DFT results

In the lab, YbH2 (Pnma) shows a density of 8.09 g/cm³ (orthorhombic). Calculations on alpha-YbH2 with DFT (PBE) yield a density of 8.69 g/cm³ and a cohesive energy per atom of 2.65 eV/atom.

With r2SCAN meta-GGA, we obtain for LaCd3As3 in P6_3/mmc, #194 a density of 6.27 g/cm³, an energy above the lowest-energy combination of other phases of -15 meV atom⁻¹ and a cohesive energy per atom of 2.94 eV/atom.

With r2SCAN meta-GGA, we obtain for Sm2Lu2BiSb in I4mm a density of 9.40 g/cm³, an energy above the lowest-energy combination of other phases of 51 meV atom⁻¹ and a N(EF) of 0.89 per eV per atom.

Calculations on PbBiO4 in P312, #149 with r2SCAN meta-GGA yield a density of 8.65 g/cm³, an energy above the lowest-energy combination of other phases of 97 meV atom⁻¹, a cohesive energy per atom of 3.68 eV/atom and a N(EF) of 0.28 per eV per atom.

With DFT (PBE), we obtain for Al2SiC3 in P6_3mc, #186 a density of 3.02 g/cm³, an energy above the lowest-energy combination of other phases of 321 meV atom⁻¹ and a cohesive energy per atom of 5.64 eV/atom.

Calculations on Ru8B7P in Amm2 with r2SCAN meta-GGA yield a density of 9.03 g/cm³, a cohesive energy per atom of 6.41 eV/atom and a N(EF) of 0.296 per eV per atom.

With r2SCAN+U, we obtain for CaMgO2 in P21/m (no spin) a density of 3.47 g/cm³.

With DFT (PBEsol), we obtain for NaRhSe2 in P-3m1, #164 a density of 5.85 g/cm³.

Calculations on BaSrIrH5 in P4/nmm, #129 with r2SCAN meta-GGA yield a density of 5.85 g/cm³, an energy above the lowest-energy combination of other phases of 1 meV atom⁻¹ and a cohesive energy per atom of 3.52 eV/atom.

Calculations on Na3W2Mo2O13 in I4/mmm, #139 with DFT (PBEsol) yield a density of 5.47 g/cm³ and a N(EF) of 0.06 per eV per atom.

Calculations on LiAuI2 in P-42m, #111 with r2SCAN+D4 yield a density of 5.68 g/cm³.

Calculations on CsMgBi in P4/nmm with r2SCAN+rVV10 yield a density of 5.40 g/cm³, an energy above the lowest-energy combination of other phases of -136 meV atom⁻¹ and a cohesive energy per atom of 2.36 eV/atom.

With r2SCAN meta-GGA, we obtain for Rb2NaMnF6 in I4/mmm, #139 a density of 4.01 g/cm³, an energy above the lowest-energy combination of other phases of -32 meV atom⁻¹ and a cohesive energy per atom of 4.15 eV/atom.

With r2SCAN meta-GGA, we obtain for TbCu4Au in F-43m, #216 a density of 11.50 g/cm³, an energy above the lowest-energy combination of other phases of -17 meV atom⁻¹ and a N(EF) of 0.53 per eV per atom.

With r2SCAN meta-GGA, we obtain for TaNiIr in P2_1/m, #11 a density of 16.65 g/cm³, an energy above the lowest-energy combination of other phases of 76 meV atom⁻¹, a cohesive energy per atom of 7.05 eV/atom and a N(EF) of 0.62 per eV per atom.

Calculations on Cs2CoAs2 in Amm2, #38 with r2SCAN+rVV10 yield a density of 5.02 g/cm³, an energy above the lowest-energy combination of other phases of 78 meV atom⁻¹ and a cohesive energy per atom of 2.96 eV/atom.

With r2SCAN+D4, we obtain for AgPaSe3 in R-3, #148 a density of 7.08 g/cm³.

Calculations on PtRh2O4 in P-3m1 with r2SCAN meta-GGA yield a density of 9.23 g/cm³, an energy above the lowest-energy combination of other phases of 104 meV atom⁻¹, a cohesive energy per atom of 4.71 eV/atom and a N(EF) of 0.53 per eV per atom.

With r2SCAN meta-GGA, we obtain for PaNbN2 in R-3m, #166 a density of 11.57 g/cm³, an energy above the lowest-energy combination of other phases of 149 meV atom⁻¹, a cohesive energy per atom of 7.07 eV/atom and a N(EF) of 0.58 per eV per atom.

Calculations on CsPdF6 in R-3, #148 with r2SCAN+rVV10 yield a density of 4.55 g/cm³, an energy above the lowest-energy combination of other phases of -43 meV atom⁻¹, a cohesive energy per atom of 3.15 eV/atom and a N(EF) of 0.70 per eV per atom.

Calculations on Rb4Mn3F12 in I4_1/amd, #141 with r2SCAN+U yield a density of 4.02 g/cm³ and an energy above the lowest-energy combination of other phases of -14 meV atom⁻¹.

With r2SCAN meta-GGA, we obtain for NpCo2Ge2 in I4/mmm, #139 a density of 10.22 g/cm³, a cohesive energy per atom of 4.76 eV/atom and a N(EF) of 0.507 per eV per atom.

With r2SCAN+U, we obtain for Fe2PoO5 in P4/mmm, #123 a density of 5.97 g/cm³ and an energy above the lowest-energy combination of other phases of 94 meV atom⁻¹.

With r2SCAN+rVV10, we obtain for Sn2Mo3O8 in Cm, #8 a density of 5.72 g/cm³, an energy above the lowest-energy combination of other phases of 57 meV atom⁻¹ and a cohesive energy per atom of 5.56 eV/atom.